Computed values

According to r2SCAN with a full core hole, an O atom (neighbours Ga at 1.92 Å (which has 3 O), Zn at 1.93 Å (3 O), Zn at 1.94 Å (4 O), Zn at 2.08 Å (4 O); 2.83 Å from the defect) at an O vacancy (charge 0; the missing O was bonded to 2 Ga and 1 Zn; nearest metals Ga at 1.5 Å, Ga at 1.6 Å, Zn at 1.9 Å, Zn at 3.1 Å and Ga at 3.7 Å) in amorphous InGaZnO4 of low density (5.24 g/cm³) (remark: such values missed their lab check; a learned potential made the glass) has an O K-edge onset energy relative to that of the same atom in the defect-free cell of -0.44 eV and a centre-of-gravity shift of the O K-edge absorption spectrum with respect to the same atom in the defect-free cell of -0.12 eV.